crystal	space group	case	theory	nearest-neighbor H-N distance (charge state +1) [angstrom]	nearest-neighbor H-Al distance (charge state -1) [angstrom]
YAl3N4	Cm	interstitial H atom (H_i), chemically ordered alloy	DD-RSH-CAM	1.01	1.77